Computed values

Crystal, Space group, Theory, Result
C11H15CrN2O10, "C2/c, no. 15", r2SCAN+rVV10, 2p orbital population per N atom (occupied states) 3.2; band center ε_2p − E_VBM of occupied N states -5.68 eV; 1s orbital population per H atom (occupied states) 0.6; band center ε_1s − E_VBM of occupied H states -6.36 eV; 3d orbital population per Cr atom (occupied states) 4.1; band center ε_3d − E_VBM of occupied Cr states -2.18 eV
KBa2NpO5, "Immm, no. 71", r2SCAN+U, "unsigned on-site spin magnetic moment (Np, w/ SOC) 1.72 Bohr magnetons"
HfSeS, "P2_1/m, no. 11", r2SCAN+rVV10, stiffness coefficient c11 137 GPa; stiffness coefficient c12 26.4 GPa; stiffness coefficient c13 8.6 GPa; stiffness coefficient c22 138 GPa; stiffness coefficient c23 7.5 GPa; stiffness coefficient c33 34.0 GPa
Pt3B, "P222_1, no. 17", r2SCAN meta-GGA, real permittivity ε′ at 633 nm -5.1; imaginary dielectric function ε_2(633 nm) 21
C12H12N4O7, "P2_1, no. 4", r2SCAN+rVV10, electron density-of-states effective mass 16 m_e; effective density of states at the conduction band edge at 300 K 1.6e+21 cm⁻³; E_CB2 − E_CB1 0.00 eV; m_h* 2.2 m_e; m_h* (DOS) 4.2 m_e; effective density of states at the valence band edge at 300 K 2.2e+20 cm⁻³
La2CoGaBi, "P4/mmm, no. 123", r2SCAN+rVV10, DOS at E_F 0.44 per eV per atom
YRu2Ga2, "I4/mmm, no. 139", r2SCAN meta-GGA, real permittivity ε′ at 633 nm -1.7; imaginary dielectric function ε_2(633 nm) 28
Sr2MgPd3Sb4, "P-4m2, no. 115", r2SCAN meta-GGA, mean Bader atomic volume of strontium 20.0 Å3; mean Bader atomic volume of magnesium 6.9 Å3; mean Bader atomic volume of palladium 23.9 Å3; mean Bader atomic volume of antimony 31.1 Å3